Simulation summary

crystal  space group  case  functional  result
tetragonal Ge3C  P-4m2  -  PBEsol  a 3.600 Å; c-axis lattice parameter 5.232 Å; density 5.632 g/cc; average nearest-neighbor distance 2.164 Å; average distance from Ge to its 2 nearest neighbors 2.187 Å
Ta2WVP4  P3m1  Se substituting for P (next to 3 Ta and 3 W), 25% Se  PBEsol  a 3.260 Å; c-axis lattice parameter 13.06 Å; ⟨d⟩ from the doped site to its 6 NNs 2.590 Å; atomic volume change ΔΩ/Ω_0 3.211 %
monoclinic InAl2N3  Cm  Ge substituting for Al (GeAl) (site 4 of 4), 1 in every 12 substituted  PBE  a 12.14 Å; cell parameter along the b axis 3.257 Å; c-axis lattice parameter 7.772 Å; ⟨d⟩ from the doped site to its 4 NNs 1.930 Å; atomic volume change ΔΩ/Ω_0 1.146 %
orthorhombic ordered Si0.5Ge0.5  Iba2  Al substituting for Ge (AlGe), 1 in every 16 substituted  PBE  a 6.841 Å; cell parameter along the b axis 6.844 Å; c-axis lattice parameter 6.844 Å; ⟨d⟩ from the doped site to its 4 NNs 2.488 Å; atomic volume change ΔΩ/Ω_0 0.029 %